With DFT (PBEsol), we obtain for W2CoPt (space group Pmm2) a DOS near EF (about ±0.2 eV) of 0.570 states/eV per atom, an avg. Fermi velocity vF of 4.546 10⁵ m/s, a Hill shear modulus of 160.2 GPa, a Young's modulus (Voigt–Reuss–Hill average) of 410.9 GPa, a Drude plasma energy ħω_p averaged over directions of 5.086 eV and a ρ × λ (directional average) of 9.943 10⁻¹⁶ Ω m².
Calculations on CrFe4Pt (space group F-43m) with PBEsol+DMFT yield a maximum long-time d-shell magnetic moment in the paramagnetic phase of 3.940 μ_B and a max. instantaneous d moment of 4.106 μ_B.
Calculations on NiCu2 (space group I4/mmm) with EAM (force field) yield an atomic volume of 12 Å3/atom.
With HLE16, we obtain for NaTlS5 (space group Cm) a me* of 1.17 m_e.